CaNiSnN2 (P2/m) by the learned potential PET-OMATPES, at its own relaxed structure and not DFT's -> mean atomic volume of the MLFF-optimized structure 18.06 Å³/atom, formation energy ΔEf with structures relaxed and evaluated by a machine-learned interatomic potential -0.206 eV/atom, energy relative to competing phases from a machine-learning potential at its own optimized geometries 294 meV per atom
VNi3P3 (C2/m) by r2SCAN+rVV10 -> max. atomic moment 0.69 μB, magnetisation μ0M 0.00 T, spin polarization ratio at the Fermi energy (absolute value) 0.00 %, energy of the lowest non-ferromagnetic order relative to the ferromagnetic state -13 meV per magnetic atom
Ca5YNi3O12 (C2) by r²SCAN -> ρ 4.44 g/cm^3, energy relative to competing phases 60 meV per atom, cohesive energy per atom 5.36 eV/atom
FePt2Cu (I4/mmm) by r²SCAN -> max. atomic moment 3.44 μB, magnetisation μ0M 0.86 T, spin polarization ratio at the Fermi energy (absolute value) 30 %, energy of the lowest non-ferromagnetic order relative to the ferromagnetic state 109 meV per magnetic atom
Y2NiSnSe6 (Pnma) by r2SCAN+rVV10 -> magnetization M 0.0 Bohr magnetons per atom
AgInS2 (R3m) by r²SCAN -> bulk modulus B 70 GPa; vs experiment: AgInS2 (chalcopyrite, I-42d): bulk modulus = 54.1 GPa
(310)-oriented Tb3SnB surface (Pm-3m) by r²SCAN -> surface energy γ 1.3 J/m^2
ScIn3O6 (Ia-3) by r²SCAN -> E_f -2.3 eV/atom
HgReO3 (Pmmm) by r2SCAN+rVV10 -> magnetization M 0.0 Bohr magnetons per atom
CaIr2O5 (Pm) by r²SCAN -> E_f -1.5 eV/atom
Zn2Sb2O7 (Fd-3m), no spin by r²SCAN -> E_f -1.5 eV/atom
CoCrO4H2 (R-3m) by r2SCAN+U -> spin-spiral stabilization energy relative to the most stable collinear configuration 0.2 meV per magnetic atom